DFT results

Formula; Case; Functional; Remark; Result
amorphous In-Ga-O with In:Ga = 1:2; "O atom (neighbours Ga at 1.82 Å (which has 4 O), Ga at 1.83 Å (4 O), In at 2.32 Å (5 O); 3.37 Å from the defect) at an O vacancy holding one H (charge +1; as H on metal; the missing O was bonded to 1 In and 2 Ga; nearest metals Ga at 1.9 Å, In at 2.2 Å, Ga at 2.3 Å, Ga at 3.1 Å and Ga at 3.7 Å)"; HSE06 ΔSCF on r2SCAN geometries; "not checked against measurements; a learned potential made the glass; without the cell's charged background, about 0.2 eV higher per unit of positive charge"; O 1s binding energy relative to the average for oxygen in the defect-free film 0.12 eV
non-crystalline HfO₂ layer over a non-crystalline SiO₂ underlayer; "O atom (bonded to 3 Hf at 2.03 to 2.11 Å; 2.5 Å from the defect's centre; 3.4 Å into the amorphous HfO2 from the interface) at interstitial O (charge -2; 2.8 Å into the amorphous HfO2 from the interface) in a stack"; r2SCAN ΔSCF on HSE06 geometries; "atoms' shifts narrowly missed their lab check; one small model of the interface; includes a wider rearrangement of the stack; atoms move off their sites"; ΔBE(O 1s) vs. the interior mean of defect-free amorphous HfO₂ -0.62 eV
SiO₂ on the (001) surface of Si₀.₅Ge₀.₅ constrained in plane to the silicon lattice; "O atom (bonded to 2 Si at 1.63 to 1.64 Å with an angle of 134°; 4.0 Å from the defect's centre; 2.6 Å into the amorphous SiO2 from the interface) at an O vacancy (charge 0; 5.6 Å into the amorphous SiO2 from the interface) in a stack"; PBEsol ΔSCF on HSE06 geometries; "atoms' shifts narrowly missed their lab check; one small model of the interface; the alloy is an ordered stand-in"; "ΔBE(O 1s) vs. the interior mean of defect-free amorphous SiO₂ -0.09 eV; ΔE_init(O 1s) relative to the mean binding energy inside defect-free a-SiO₂ 0.28 eV; ΔBE(O 1s), final-state component, w.r.t. avg. BE inside defect-free a-SiO₂ -0.37 eV"
Al2O3 on GaN(0001); "O atom (bonded to 3 Al at 1.74 to 1.83 Å; 3.4 Å from the defect's centre; 1.4 Å into the amorphous Al2O3 from the interface at the N face (000-1) of GaN) at an N dangling bond (backed by three Ga) with O in place of the N (charge 0; 1.2 Å into the GaN from the interface at the N face (000-1) of GaN) in a stack"; r2SCAN ΔSCF on HSE06 geometries; "atoms' shifts narrowly missed their lab check; one small model of the interface; the glass has partly ordered"; ΔBE(O 1s) vs. the interior mean of defect-free amorphous Al₂O₃ -0.08 eV
a-InGaZnO (In:Ga:Zn = 10:1:1); O atom (neighbours Ga at 1.89 Å (which has 4 O), In at 2.19 Å (5 O), In at 2.20 Å (5 O), In at 2.51 Å (6 O)), defect-free quenched configuration #5; LAK ΔSCF on r2SCAN geometries; "not checked against measurements; a learned potential made the glass"; O 1s binding energy relative to the average for oxygen in the defect-free film 0.30 eV
zircon (ZrSiO₄); Hᵢ-v_{O} associate, charge -3, atom: O with 1 Si at 1.58 Å and 1 Zr at 2.00 Å, 4.3 Å from the defect; PBEsol ΔSCF on r2SCAN geometries; "such values missed their lab check; less sure, as charge may have moved towards the hole"; ΔBE(O 1s) vs. defect-free bulk -1.41 eV
a-InGaZnO (In:Ga:Zn = 4:1:1); O atom (neighbours In at 2.12 Å (which has 6 O), In at 2.14 Å (5 O), In at 2.17 Å (6 O), In at 2.29 Å (6 O)), defect-free quenched configuration #5; LAK ΔSCF on r2SCAN geometries; "not checked against measurements; a learned potential made the glass"; O 1s binding energy relative to the average for oxygen in the defect-free film 0.13 eV
monoclinic HfO₂; Hᵢ-La_{Hf} associate, charge -2, atom: O with 2 Hf at 1.98 to 2.08 Å, 1 La at 2.28 Å and 1 O at 2.42 Å, 2.3 Å from the defect; PBEsol ΔSCF on r2SCAN geometries; such values missed their lab check; "O 1s binding energy shift with respect to the corresponding site in the pristine bulk -0.95 eV; O 1s core-level shift with respect to the site-averaged pristine bulk value -1.19 eV"